{"formula": "PtLu2BaO5", "sg": "P4/mbm", "case": "temperature: 300", "xc": "Boltzmann equation in PET-MAD, on a structure that the potential relaxed and DFT didn't", "mean lattice thermal conductivity at 300 K by the Boltzmann equation in a learned potential [W/(m K)]": 2.53, "lattice thermal conductivity in its best direction at 300 K by the Boltzmann equation in a learned potential [W/(m K)]": 3.26, "lattice thermal conductivity in its worst direction at 300 K by the Boltzmann equation in a learned potential [W/(m K)]": 2.17, "ratio of the best direction's lattice thermal conductivity to the worst's at 300 K by the Boltzmann equation in a learned potential": 1.50, "mean lattice thermal conductivity with one isotope of each element at 300 K by the Boltzmann equation in a learned potential [W/(m K)]": 2.53, "mean width of the phonons, as a share of their frequency, at 300 K by the Boltzmann equation in a learned potential [%]": 4.50}